DFT (LDA) run on Cr3Si-type Mo3Si, neutral Mo_Si, in the silicon-rich limit, using a cell of 32 atoms (remark: doubtful: it includes the strain energy of another functional's geometry) finished: E_form = 2.51 eV
DFT (r2SCAN) run on Ga4Te2SeS, sheet (remark: doubtful) finished: electron affinity (EA) = 3.95 eV
vdW-DF-C09 run on Sn2Ge5Si5 (Pm), neutral H interstitial, 24-atom cell, from the pure elements (remark: doubtful) finished: E_form = 1.19 eV
DFT-PBE run on zinc-blende GaP (F-43m), O substituting for P, 1 in 16 finished: lattice parameter along the a axis = 5.465 Å, average of the 4 shortest interatomic distances from the doping site = 2.164 Å, change in cell volume per atom = -2.181 %